According to r²SCAN, the Mg-N pair (Mg on Mo's site and interstitial N) in Mo [Im-3m] (108-site supercell) has a pair separation r(Mg–N) for the most stable structure identified of 1.91 angstrom.